crystal  symmetry  system  experiment  method  calculated E<sub>gap</sub> [eV]
Ga<sub>4</sub>In<sub>2</sub>PSb<sub>5</sub>  P3m1  lattice fixed to that of In<sub>2</sub>Ga<sub>4</sub>PAs<sub>5</sub>  -  HISS  0.62
SrLaPt4  C2/m  -  -  r²SCAN  0.00
CdZn4S4Te  R3m  -  -  HSE06  1.05
FH<sub>2</sub>K<sub>3</sub>  I4/mmm  -  -  DD-r²SCANH  7.22
Ba2SrPbSe4  P2/m  -  -  RS-DDH+SOC  2.75
Ag<sub>2</sub>GaPd<sub>2</sub>  Fmmm  -  -  HSE06  0.00
L12 Fe<sub>3</sub>Ge  -  under uniaxial strain of -1% in the [111] direction  -  HSE06  0.00
I<sub>6</sub>PoRb<sub>2</sub>  I4/m  -  -  PBEsol0  3.03
ZrTiSnS6  P3m1  -1% uniaxial strain along [11-20]  -  HSE06+D3(BJ)  1.03
Ni5SiAs  P4/mmm  +1% uniaxial strain along [001], other dimensions held  -  GGA-PBEsol  0.00
PtTa<sub>2</sub>  I4/mmm  -  -  HSE12s  0.00
As<sub>2</sub>Sr<sub>2</sub>Zn  P3m1  -  -  GGA-PBEsol  0.00
SnTe  P63/mmc  -  SnTe (NaCl type, Fm-3m): band gap = 0.18 eV (at L)  HSE03  0.00
SnO2  Pnma  on the lattice of TiO2  SnO2 (P42/mnm): band gap = 3.6 eV (n-type)  optPBE-vdW  2.05
WNbGeSi3  Cm  -  -  HSE06  0.00
Br<sub>2</sub>GaI  P6<sub>3</sub>/mmc  under biaxial strain of -1% in the (11-20) plane  -  mTASK  1.87